Simulation summary

## CaSO3 (space group P21/c)
MACE-MPA-0 (machine-learned potential) results
shear modulus (Hill average): 31.71 GPa
Young's modulus (Hill average): 81.60 GPa
Poisson's ratio (Hill average): 0.287
longitudinal speed of sound in a polycrystal: 6.111 km/s
transverse speed of sound in a polycrystal: 3.341 km/s
elastic Debye temperature: 459.7 K

## K2NiF4-type Ba2ZrO4, strained +1.5% in shear between [001] and [100]
LDA results
remark: doubtful
electron effective mass: 0.49 electron masses